Computed values

Compound  System  Method  Remark  Length of the reacting H–Ru bond in the transition-state structure [angstrom]
Ru(0001) (clean surface)  reaction CCTBA → C12H9Co2O6* + H* (by C-H scission; CCTBA = dicobalt hexacarbonyl tert-butylacetylene) at a full inhibitor layer of (dimethylamino)trimethylsilane (bound by SiMe3(NMe2) → SiC5H14N* + ½ H2; 1.9 per nm²), 1.57 nm² supercell  r2SCAN+rVV10  other bonds change too; the inhibitors move aside, over an unknown barrier  1.64